Simulation summary

crystal, space group, case, functional, remark, result
cubic AlOs, Pm3̄m, "Ir replacing Al, element-rich limits at μi = μi(pure element) or where a vacancy formation energy reaches zero, other compounds neglected", PBEsol on r²SCAN geometries, not checked against measurements, "Ir impurity formation energy in the Os-rich limit, referenced to bulk Ir 1.36 eV; Ir impurity formation energy in the Al-rich limit, referenced to bulk Ir 2.06 eV"
hexagonal Ti₅Si₃, P6₃/mcm, "Hf replacing Ti, most favorable crystallographically distinct site, rich conditions limited only by the pure elements or spontaneous vacancies, no other intermetallics or compounds included", optB86b-vdW on r²SCAN geometries, not checked against measurements, "Hf impurity formation energy in the Ti-rich limit, referenced to bulk Hf -0.07 eV; Hf impurity formation energy in the Si-rich limit, referenced to bulk Hf -1.31 eV"
RhSi, Pnma, "Be on Rh's site, rich limits set by the pure elements or spontaneous vacancies, ignoring other compounds", PBEsol on r²SCAN geometries, not checked against measurements, "Be impurity formation energy in the Rh-rich limit, referenced to bulk Be 2.20 eV; Be impurity formation energy in the Si-rich limit, referenced to bulk Be 0.43 eV"
IrO2, P42/mnm, Ge on O's site, RPBE on r²SCAN geometries, not checked against measurements, solution energy of Ge relative to bulk Ge and O₂ 4.69 eV
hexagonal AlTa₂C, P6₃/mmc, Ni interstitial, PBEsol on r²SCAN geometries, not checked against measurements, E_sol(Ni) vs. bulk Ni -0.02 eV
Mo3Si, Pm-3n, "P trapped at a vacancy of Si, P next to 12 Mo, including the vacancy's formation, P taken from P2 gas, removed Si referred to the pure element", r²SCAN+rVV10 on rescaled r²SCAN geometries, not checked against measurements, dissolution energy neglecting zero-point vibrations -0.55 eV; impurity solution energy after r2SCAN zero-point correction -0.53 eV
an extra Sr atom in phosphosilicate glass with one P to eight Si, -, "charge +2, Fermi level at mid-gap, mean over cells' lowest sites", r²SCAN, not checked against measurements; the glass is a bond-switching model, E_sol vs. bulk Sr -3.04 eV; solution energy relative to a free Sr atom -4.87 eV
cubic NbC, Fm3̄m, Ag replacing C, optB86b-vdW on r²SCAN geometries, not checked against measurements, solution energy of Ag relative to bulk Ag and diamond 4.70 eV
hexagonal MoP, P6̄m2, Ta interstitial, RPBE on r²SCAN geometries, not checked against measurements; it pushes an atom of Mo off its site, E_sol(Ta) vs. bulk Ta 6.59 eV
cubic AlNi, Pm3̄m, "Os replacing Al, element-rich limits at μi = μi(pure element) or where a vacancy formation energy reaches zero, other compounds neglected", PBEsol on r²SCAN geometries, not checked against measurements, "Os impurity formation energy in the Ni-rich limit, referenced to bulk Os 1.25 eV; Os impurity formation energy in the Al-rich limit, referenced to bulk Os 2.37 eV"
TaSi2, P6222, Y on Si's site, r²SCAN, not checked against measurements, dissolution energy of Y with elemental bulk Y and Si as reference states 3.20 eV
added V atom in a-Ni₅₀Zr₅₀, -, "inserted into the largest voids, then relaxed, average over sites", RPBE on r²SCAN geometries, not checked against measurements; a learned potential made the glass, E_sol vs. bulk V 0.62 eV; saddle-point energy of the lowest-barrier hop relative to bulk V 1.44 eV
single Rh interstitial in a-C:H with 36% H content, -, "net charge +1, Fermi energy at midgap, cell average over ground-state sites", HSE06 on r²SCAN geometries, not checked against measurements; the glass is a bond-switching model; the glass settled further in some cells, solution energy relative to a free Rh atom -1.93 eV
hexagonal TiB₂, P6/mmm, "Sn replacing B, element-rich limits at μi = μi(pure element) or where a vacancy formation energy reaches zero, other compounds neglected", r²SCAN, not checked against measurements; may not be converged with the cell's size, "Sn impurity formation energy in the Ti-rich limit, referenced to bulk Sn 7.30 eV; Sn impurity formation energy in the B-rich limit, referenced to bulk Sn 8.98 eV"
AuAl2, Fm-3m, "Y on Al's site, rich limits set by the pure elements or spontaneous vacancies, ignoring other compounds", r²SCAN, not checked against measurements; may not be converged with the cell's size, "Y impurity formation energy in the Au-rich limit, referenced to bulk Y -0.23 eV; Y impurity formation energy in the Al-rich limit, referenced to bulk Y 0.50 eV"
orthorhombic MoN, Pnma, "Ga replacing N, element-rich limits at μi = μi(pure element) or where a vacancy formation energy reaches zero, other compounds neglected", r²SCAN, "not checked against measurements; the perfect host can distort, which makes this less sure", "Ga impurity formation energy in the Mo-rich limit, referenced to bulk Ga 4.61 eV; Ga impurity formation energy in the N-rich limit, referenced to bulk Ga 5.64 eV"
cubic TiC, Fm3̄m, Sb replacing C, RPBE on r²SCAN geometries, not checked against measurements, solution energy of Sb relative to bulk Sb and diamond 6.32 eV
orthorhombic IrSi, Pnma, "Fe replacing Ir, element-rich limits at μi = μi(pure element) or where a vacancy formation energy reaches zero, other compounds neglected", optB86b-vdW on r²SCAN geometries, not checked against measurements, "Fe impurity formation energy in the Ir-rich limit, referenced to bulk Fe 0.71 eV; Fe impurity formation energy in the Si-rich limit, referenced to bulk Fe -0.59 eV"
tetragonal Ta, P4₂/mnm, Cr interstitial, optB86b-vdW on r²SCAN geometries, not checked against measurements, E_sol(Cr) vs. bulk Cr 2.34 eV
borosilicate glass with 4 B per 15 Si and one extra Ir atom, -, "net charge +1, Fermi energy at midgap, cell average over ground-state sites", HSE06 on r²SCAN geometries, not checked against measurements; the glass is a bond-switching model, solution energy relative to a free Ir atom -1.13 eV
TiSi₂O₆ glass, -, "one CO molecule, lowest-energy site in one cell, centered 2.62 Å from the nearest atom of the pristine glass, shortest contact C–Ti 2.60 Å", rev-vdW-DF2 on r²SCAN+rVV10 geometries, not checked against measurements; a learned potential made the glass; bonds of the glass change; counted from a lower form of the glass, "solution energy (relative to the free gas, negative if bound) -0.23 eV"
Ni3Al, Pm-3m, "interstitial P, most stable site, P next to 6 Ni, P taken from P2 gas", r²SCAN+rVV10 on rescaled r²SCAN geometries, "not checked against measurements; run without spin, though r2SCAN would give the crystal moments", dissolution energy neglecting zero-point vibrations -0.65 eV; impurity solution energy after r2SCAN zero-point correction -0.58 eV
hexagonal NbB₂, P6/mmm, Si replacing B, optB86b-vdW on r²SCAN geometries, not checked against measurements, dissolution energy of Si with elemental bulk Si and B as reference states 3.13 eV
an extra Ru atom in amorphous Y2O3, -, "charge +4, Fermi level at mid-gap, mean over cells' lowest sites", PBEsol on r²SCAN geometries, not checked against measurements; a learned potential made the glass; the glass settled further in some cells, E_sol vs. bulk Ru 4.10 eV; solution energy relative to a free Ru atom -3.67 eV
one additional Co atom in an amorphous SiO₂ network carrying one OH group per six Si atoms, -, "charge state q = 0, lowest-energy site per supercell, averaged over supercells", DD-PBE0 on r²SCAN geometries, not checked against measurements; the glass is a bond-switching model, solution energy relative to a free Co atom -1.82 eV
W2N, I41/amd, interstitial Ni, r²SCAN, "not checked against measurements; the host's order may not be its lowest; the ideal crystal is unstable in this method; a lower, disordered structure isn't counted", E_sol(Ni) vs. bulk Ni 3.27 eV
an extra Si atom in amorphous W2C, -, "relaxed from the largest voids, mean over sites", RPBE on r²SCAN geometries, "not checked against measurements; a learned potential made the glass; an estimate, as the glass settled further at some sites; the glass settled further at some sites", E_sol vs. bulk Si 0.44 eV
tetragonal WSi₂, I4/mmm, Be replacing Si, r²SCAN, not checked against measurements; may not be converged with the cell's size, dissolution energy of Be with elemental bulk Be and Si as reference states 0.18 eV
hexagonal VN, P6̄m2, Zr replacing vanadium, r²SCAN, not checked against measurements, dissolution energy of Zr with elemental bulk Zr and V as reference states 1.33 eV
Li atom inserted into amorphous Ta₃₉Al₁₄N₄₇, -, "inserted into the largest voids, then relaxed, average over sites", RPBE on r²SCAN geometries, not checked against measurements; a learned potential made the glass, E_sol vs. bulk Li -0.15 eV
tetragonal Al₃Nb, I4/mmm, "Si replacing Nb, element-rich limits at μi = μi(pure element) or where a vacancy formation energy reaches zero, other compounds neglected", r²SCAN, not checked against measurements, "Si impurity formation energy in the Nb-rich limit, referenced to bulk Si 4.51 eV; Si impurity formation energy in the Al-rich limit, referenced to bulk Si 2.58 eV"
Rh atom inserted into amorphous Nb₂O₅, -, "net charge +1, Fermi energy at midgap, cell average over ground-state sites", DD-PBE0 on r²SCAN geometries, not checked against measurements; a learned potential made the glass; the glass settled further in some cells, solution energy relative to a free Rh atom -4.25 eV